DFT results

crystal, symmetry, system, functional, remark, ionisation energy [eV]
monoclinic indium gallium arsenide In3Ga2As5, C2, "(100) surface, thickness t = 9.4 Å", r2SCAN+D3(BJ), "doubtful: the cells may differ in a second way, such as a distortion that only some of them made, so their differences needn't come from the stated change", 5.07
PtTeCl2, -, two-dimensional crystal, r2SCAN+D3(BJ)-ATM, -, 7.13
cubic potassium sodium rhodium fluoride K2NaRhF6, Fm-3m, "(110) surface, thickness t = 8.9 Å", DFT-r2SCAN, -, 5.51
beta1-potassium hexafluorouranate(IV), -, "(10-10) surface, thickness t = 11.3 Å", DFT-r2SCAN, -, 3.51
LaTl5Te4, C2/m, "(010) surface, 6.9 Å film", DFT-PBEsol, -, 4.23
BiSbSe2Te, P21/m, "sheet, 2 layers", r2SCAN+D3(BJ), -, 5.55
NaSO4, P-1, "(001) surface, 11.5 Å film", SOGGA, -, 6.98
trigonal scandium silver indium oxide ScAg2InO4, P-3m1, "(10-10) surface, thickness t = 8.4 Å", DFT-PBEsol, -, 5.41
orthorhombic calcium cadmium arsenide Ca2CdAs2, Cmc2_1, "(100) surface, thickness t = 8.6 Å", DFT (LDA), -, 4.19
Sb6S2Te7, C2/m, "(100) surface, 8.3 Å film", GAM, -, 4.67
monoclinic In2Ga2SSe3, Pm, "two-dimensional crystal, 1-layer", r2SCAN+D3(BJ), doubtful, 6.29
trigonal barium calcium bromide BaCa2Br6, P-31m, "(11-20) surface, thickness t = 7.4 Å", HSEsol, -, 7.67
rhombohedral potassium bisulfide (KHS), R3m, "(11-20) surface, thickness t = 9.8 Å", DFT-HSE06, -, 5.56
HgIn4P4S, R3m, "(11-20) surface, 4.2 Å film", DFT (LDA), -, 5.52
monoclinic beryllium arsenide BeAs2, P2_1/c, "(001) surface, thickness t = 11.0 Å", optB86b-vdW, -, 5.26
SbP, R3m, "sheet, 2 layers", TASK, doubtful, 3.11